Computed values

formula	space group	system	theory	remark	result
PdSrO3	Cmcm	-	DFT (LDA)	-	CBM effective mass 1.22 m_0
MoHfSe2Te2	P3m1	-	DFT (LDA)	-	density of states within about 0.2 eV of the Fermi energy 0.337 states/eV per atom
CuGeAs2	I-42d	-	DFT-PBEsol	-	c33 97.41 GPa; c44 20.73 GPa; polycrystalline Poisson's ratio ν (Hill average) 0.400
SnPb4S5	R-3m	-	DFT-PBEsol	-	atomic volume 25 A^3/atom
InCa3O	Pm-3m	-	DFT (LDA)	-	atomic volume 21 A^3/atom
CrHf2N	P-3m1	-	DFT-HSE06	-	density of states within about 0.4 eV of the Fermi energy 0.398 states/eV per atom; maximum atom-resolved spin moment 4.118 Bohr magnetons
PtRhZr	P6_3/mmc	-	HSE12s	-	density of states within about 0.2 eV of the Fermi energy 0.483 states/eV per atom
AuSbS2	Pm	-	BEEF-vdW	doubtful	hole effective mass (harmonic mean over directions) 1.368 m_0
CaI2	R-3m	-	r²SCAN+D3(BJ)	-	atomic volume 41 A^3/atom
Nb3VC2P2	P3m1	-	DFT-HSE06	-	ΔHf -0.9 eV/atom
AlAg4	Immm	at a pressure of 10 GPa	PET-OMAD-S (machine-learned potential)	without LO-TO splitting	highest optical phonon frequency at Γ 257 cm⁻¹
ZnFeMn2	F-43m	-	DFT-r2SCAN	-	density of states within about 0.2 eV of the Fermi energy 0.852 states/eV per atom; average Fermi velocity 3.381 10⁵ m/s; DOS spin polarization near EF -60.18 %; maximum atom-resolved spin moment 3.786 Bohr magnetons